crystal	system	functional	remark	result
H-modified Cu(111) (27.3 H nm⁻² added to the bare surface)	recoil ejection of H from the surface, 2.684 eV primary knock-on atom H in the topmost position, 3 H–Cu bonds to the slab, directed along the normal toward vacuum, 0.66 nm² cell, 0 K, one simulation	r2SCAN molecular dynamics	may be off, as the trajectory didn't conserve energy well	outward normal displacement of H at t = 2.45 fs 0.54 Å; outward normal displacement of H at t = 5.42 fs 1.06 Å; outward normal displacement of H at t = 9.63 fs 1.57 Å; outward normal displacement of H at t = 15.15 fs 2.05 Å; outward normal displacement of H at t = 21.57 fs 2.51 Å
H-modified Mo(110) (21.5 H nm⁻² added to the bare surface)	recoil ejection of H from the surface, 2.728 eV primary knock-on atom H in the topmost position, 2 H–Mo bonds to the slab, directed along the normal toward vacuum, 0.84 nm² cell, 0 K, one simulation	r2SCAN molecular dynamics	-	outward normal displacement of H at t = 2.45 fs 0.53 Å; outward normal displacement of H at t = 5.54 fs 1.06 Å; outward normal displacement of H at t = 10.3 fs 1.57 Å; outward normal displacement of H at t = 17.54 fs 2.08 Å; outward normal displacement of H at t = 25.28 fs 2.50 Å